Calculated properties

gaseous ZrCl3(OEt)⁺, doublet, cation of: trichloro(ethoxo)zirconium by ωB97X-D3(BJ) -> zero-point energy 1.902 eV
bare anatase TiO2(101), Hf atom (in Cl3Hf; bonded to 3 Cl, and to 3 O of the surface) of the adsorbed product of the step HfCl4 → HfCl3* + Cl*, coverage 0.86 per nm² by HSE06 ΔSCF on r2SCAN+rVV10 geometries (remark: its lab check passed, but had no case like this; its calibration, in a metal, may not carry over; the product may have lower forms; less sure for a transition metal in a compound) -> core-level Hf 4f7/2 binding energy (from the vacuum level of the adsorbate-free surface, calibrated to one measured line) 22.53 eV